DFT results

| Crystal | Symmetry | Theory | ΔE$_{f}$ [eV atom⁻¹] |
|---|---|---|---|
| NiBiO$_{4}$ | I4$_{1}$md | r²SCAN | -0.90 |